Computed values

InZn2Rh3 (P4/mmm)
functional: HSE06
frequency of the lowest Γ-point optical mode (negative values denote imaginary frequencies): 101.7 cm^-1

Zn2PbHgS3Se (Cm)
functional: PBEsol
frequency of the lowest Γ-point optical mode (negative values denote imaginary frequencies): 17.55 cm^-1

MoTa3O8 (I4/mmm)
functional: SevenNet-l3i5 (machine-learned potential)
frequency of the lowest Γ-point optical mode (negative values denote imaginary frequencies): -214.2 cm^-1

C3H9ISn (P21/m), under 4.5 GPa pressure
functional: r²SCAN+D3(BJ)
remark: doubtful: the cells may differ in a second way, such as a distortion that only some of them made, so their differences needn't come from the stated change
frequency of the lowest Γ-point optical mode (negative values denote imaginary frequencies): -164.7 cm^-1